Simulation summary

- Hf-site In near the a-HfO$_2$/a-InGaZnO$_4$ interface, at a depth of 5.7 Å in amorphous HfO$_2$ from interface 1, 7-fold coordinated by O: HSE06 (remark: one site in one model; shallow levels aren't counted) thermodynamically stable charge state with E$_F$ at the valence band maximum of amorphous InGaZnO$_4$ 1 e, charge state of lowest formation energy at the conduction band minimum of amorphous InGaZnO$_4$ -1 e